Calculated properties

lithium zirconium nitride (Li₂ZrN₂) (P3̄m1) by r2SCAN → net magnetic moment 0.0 μB per atom
W3O7N (Amm2) by r2SCAN → net magnetic moment 0.0 μB per atom